- SiO<sub>2</sub>(101) (α-cristobalite, 4.9 single silanols/nm²), band of the bend of OH bonded to Si (mixed with the Si-O stretch of OH bonded to Si; motion of the slab's own bonds; 2 modes per cell) at the reacting site before the step O-H* + HfCp(NMe2)3 → O-Hf(C5H5)(NMe2)2* + HNMe2, supercell cross-section 1.6 nm²: DFT (PBEsol) (remark: not checked against measurements) infrared intensity I<sub>⊥</sub> (per cell, field perpendicular to the surface plane) 17 km/mol